r2SCAN+rVV10 gives the random-alloy phase of CdₓPb₁₋ₓTe (x = 0.758) in No. 8 (remark: The cell didn't keep the structure that is given, since its atoms moved up to 1.9 Å from their sites and it was strained by 10%, so its values are those of a distorted form) a mean lengths of the given structures bonds (Cd–Te) of 2.85 Å and a mean lengths of the given structures bonds (Pb–Te) of 3.07 Å.
r2SCAN+rVV10 gives the (110) chalcopyrite zinc tin arsenide surface (outermost layer As, subsurface ZnSn) a tensile surface stress averaged over directions of 0.6 N/m.
r2SCAN meta-GGA predicts that the (011̄2) HgCd₂O₃ surface in No. 166 (outermost layer Cd, subsurface O) has a surface energy of 1.10 J/m2.
HSE06 hybrid DFT predicts that the (010) surface of SrO2 in Pnma (ending in SrO2 over SrO2, from the bulk band edges) has an electron affinity of 0.55 eV.
r2SCAN meta-GGA gives the (001) surface of Ca3CrN3 in Cmcm (ending in Ca3CrN3 over Ca3CrN3, from the bulk band edges) an ionization energy of 3.13 eV.
DD-RSH-CAM gives a Se vacancy in Sc₂TeSe₂ in No. 71 (remark: further charges may be stable) a transition level above valence band (+2/0) of 1.23 eV and a transition level below conduction band (+2/0) of 0.28 eV.
r2SCAN+rVV10 gives the (101) facet of neodymium(III) telluride (Nd₂Te₃) in No. 62 (outermost layer Te, subsurface Te and NdTe, from the bulk band edges) (remark: 4f levels left out) an ionization energy of 5.32 eV.
HSE06 hybrid DFT predicts that the (201̄) InTeI surface in No. 14 (outermost layer I, subsurface Te and In, from the bulk band edges) has an electron affinity of 4.20 eV.
r2SCAN meta-GGA predicts that the (111) cubic Laves phase EuAl₂ surface (outermost layer half a layer of Al, subsurface Eu) has a surface energy of 1.06 J/m2.
r2SCAN meta-GGA predicts that the (101) surface of HfTiO4 in I-4m2 (ending in O over Hf and, on the other side, ending in O over Ti) has a mean surface energy of 0.83 J/m² and a mean tensile surface stress averaged over directions of 1.2 N/m.
r2SCAN with HSE06 band edges gives a substitutional Zr impurity at the Lu site in SrLuCuS₃ in No. 63 (remark: further charges may be stable) a unpaired electrons (charge +1) of 0.00 and a unpaired electrons (charge 0) of 1.
r2SCAN meta-GGA gives a neutral Se vacancy in Zr₂Se in No. 58 (Wyckoff site 4g, x = 0.18, y = 0.85, z = 0, selenium-rich environment) a formation energy of 4.51 eV.